First-principles data

When HfMgO₃ [Pnma] is calculated with PBE, the formation energy is -3.1 eV/atom.
We ran the Wannier-Mott model (on r2SCAN's masses and permittivity) on chalcopyrite AlAgS₂ and found that its calculated binding energy of the exciton that the optical gap counts is 0.09 eV.
We ran HSE06 on AuNaS₂ [Amm2] (no spin) and found that its calculated band gap is 1.1 eV.
We ran r2SCAN on Ti₄MnN₅ [I4/m] and found that its volume is 10 Å³/atom.
When Heusler FeCo₂Ge is calculated with r2SCAN, the bulk modulus is 212 GPa.
When Ti9N [P-3m1] is calculated with r2SCAN, the density is 4.66 g/cm³, the cohesive energy is 5.10 eV/atom and the states at Fermi level is 0.822 per eV per atom.
We ran r2SCAN on LaV2B6 [Immm] and found that its volume is 10 Å³/atom.
We ran r2SCAN+rVV10 on Mn₂Bi₂Te₅ [P-3m1] and found that its net magnetic moment is 0.0 μB/atom.
When BaLuF5 [C2/c] is calculated with PBE, the formation energy is -4.0 eV/atom.
We ran r2SCAN+U on Fe₂LiF₆ [C2] and found that its density is 3.96 g/cm³.
When AgCs₂PS₄ [Fddd] is calculated with HSE06, the calculated least direct gap is 3.68 eV.
When Pt₅K₂Cl₁₂ [P-1] is calculated with HSE06, the calculated band gap is 2.7 eV.